compound  method  remark  EPC constant λ  electron–phonon transport coupling parameter λtr for current along a  λtr along the c axis  logarithmically averaged phonon energy ħω_log [meV]
tetragonal molybdenum monoboride  RPBE  not checked against measurements  0.397  0.429  0.385  30.4